Computed values

- Co3Ge2Mn2Ni [P-4m2]: r2SCAN maximum local moment m_max 3.40 μB, magnetisation μ0M 1.36 T, magnitude of the spin polarization at the Fermi level 100 %, energetic preference for ferromagnetism over the lowest-lying alternative ordering 86 meV per magnetic atom
- UMoC [R-3m]: r2SCAN maximum local moment m_max 0.55 μB, magnetisation μ0M 0.00 T, magnitude of the spin polarization at the Fermi level 0.0 %, energetic preference for ferromagnetism over the lowest-lying alternative ordering -16.7 meV per magnetic atom
- CeP2Pd2 [I4/mmm]: r2SCAN formation energy per atom -1.1 eV per atom
- ScTeI [Pmmn]: r²SCAN+D4 (remark: the crystal is unstable) energy change ΔE on giving off solid I 1.35 eV per atom
- ClF4P [Cmcm]: r²SCAN+D4 computed smallest direct gap 6.16 eV
- BeIr2V [Fm-3m]: r2SCAN total magnetic moment per atom 0.2 μ_B/atom
- BaIrO5Sr2 [Immm]: r2SCAN shear modulus 62 GPa, E 159 GPa
- CdLi4N2 [Immm]: r2SCAN ρ_calc 2.82 g/cc, cohesive energy 2.73 eV per atom
- AsGd2O8V [I-4m2]: r2SCAN gravimetric capacity when filled with Li 47 mAh/g, average voltage V_ave on Li uptake 1.06 V, maximum strain on full Li insertion 1.5 %
- BrClSn [Cm]: r²SCAN+rVV10 volume 31 Å³/atom
- Co4Ni2Y13 [Immm]: r2SCAN formation energy per atom -0.1 eV per atom
- CsAuCl2 [P63/mmc]: HSEsol computed bandgap energy 5.0 eV
- SrMgH4 [Cmc21]: r²SCANh computed smallest direct gap 4.35 eV, ρ_calc 2.59 g/cc, energy above the convex hull of competing phases -6 meV per atom
- Ca3N2 [P-3m1]: DD-RSH-CAM computed bandgap energy 3.2 eV; vs expt.: Ca3N2 (α, anti-bixbyite, Ia-3): band gap = 1.55 eV
- tetragonal copper(I) iodide: vdW-DF-cx computed bandgap energy 1.5 eV; vs expt.: CuI (zincblende, F-43m): band gap = 3.1 eV
- CsCaCl3 (cesium calcium chloride) [R-3c]: HSE06 computed bandgap energy 6.9 eV